formula & symmetry & system & method & remark & result & measured \\
\hline
MoGe (001) & #198 & slab thickness = 9.9 Å & DFT-PBE & - & workfunction 4.03 eV & - \\
Pd4Te7S & R3 & - & PET-OMat-S (machine-learned potential) & - & bulk modulus B0 67 GPa & - \\
ordered In1.25Ga0.75O3 & #1 & - & DFT (LDA) & doubtful: it includes the strain energy of another functional's geometry & ΔH_mix relative to In2O3 (Pbcn) and Ga2O3 (Pbcn) 12.83 meV/atom & - \\
orthorhombic tridymite (silica) & #20 & (110) surface plane, slab thickness = 4.4 Å & DFT-PBE & - & E_vac − E_CBM 2.97 eV & SiO2 (phase not stated): electron affinity = 0.9 eV \\
tungsten digermanide (100) & #139 & slab thickness = 6.7 Å & DFT-PBE & - & D(E) averaged from about 0.2 eV below to about 0.2 eV above EF 0.757 states/eV per atom & - \\
AlBN2 & #156 & ε_biaxial = -2%, strain plane (0001) in the ordered-cell basis & DFT-PBEsol & - & a-axis lattice constant 2.785 Å; lattice parameter c 9.410 Å & - \\
InGaAl2N4 & #111 & neutral N_i defect, 32 atoms/cell & HSE06@PBE & - & computed largest spacing between adjacent energy levels near the Fermi level 2.119 eV; computed energy gap between occupied and unoccupied states 2.119 eV; total spin magnetic moment of the cell 1 μ_B; maximum local spin moment 0.186 μ_B & - \\
IrNiSi2 & - & (010) slab, ~12 Å thick, indexed on the ordered crystal's axes, outermost Ir replaced by Pd & DFT-PBE & - & D(E) averaged from about 0.2 eV below to about 0.2 eV above EF 0.408 states/eV per atom & - \\
Cs4PF (100) & #31 & slab thickness = 8.5 Å & DFT-PBEsol & - & mean NN distance 2.923 Å; film thickness measured between the outermost atomic centers 7.841 Å; shortest nearest-neighbor distance 2.769 Å & - \\
SrNi2Ge2 (100) & #139 & slab thickness = 8.4 Å & DFT-PBE & - & γ_surf 0.97 J/m2 & - \\
alumina & #58 & - & HSE06@PBE & - & computed largest spacing between adjacent energy levels near the Fermi level 5.140 eV; computed energy gap between occupied and unoccupied states 5.140 eV & Al2O3 (α, R-3c): band gap = 8.8 eV (300 K) \\
Al4Sb3As & P-43m & - & MACE-MPA-0 (machine-learned potential) & - & VRH shear modulus G 26.69 GPa; Hill-averaged Young's modulus 69.03 GPa; highest Gamma-point phonon wavenumber of the calculated cell 301.6 cm⁻¹; ΔH_mix relative to AlSb (F-43m) and AlAs (F-43m) 23.81 meV/atom & - \\